Simulation summary

- O on C's site near the interface of SiO2 on the polar faces of 4H-SiC, 0.5 Å into the 4H-SiC from interface 1, the Si face, (0001), of 4H-SiC against SiO2, at a site bonded to 4 Si: HSE06 (remark: one site in one model; its depth differs with its charge; this method missed its lab check) defect level (+2/+1) above EV of 4H-SiC 1.50 eV, E_CBM − ε(+2/+1) in 4H-SiC 1.64 eV, (+2/+1) charge transition level above the a-SiO2 VBM 3.67 eV, Ec − E(+2/+1), amorphous SiO2 3.80 eV, defect level (+1/0) above EV of 4H-SiC 1.97 eV, E_CBM − ε(+1/0) in 4H-SiC 1.17 eV